Q: What does HSE06 on r²SCAN+rVV10 geometries give for Pca2₁ ZrO2 with 3.12% Ca on cation sites, compensated by vacancies on 1.56% of O sites (biaxially strained (+1%) (111) film, single Zr31CaO63 SQS, coherent polarization reversal, O-crossing path through Pbcm (cation planes traversed)) (remark: not checked against measurements)?
A: The ferroelectric switching barrier is 165.9 meV per formula unit.

Task: estimate the HSE06 on r²SCAN+rVV10 geometries result for Al/Nb co-substituted Pca2₁ HfO2 (Al on 6.25% of cation sites, Nb on 6.25% of cation sites) (cell relaxed to zero stress, single Hf28Al2Nb2O64 SQS, all units switched together through Pbcm, oxygen penetrating the cation planes) (remark: not checked against measurements).
Answer: ferroelectric switching barrier 183.9 meV per formula unit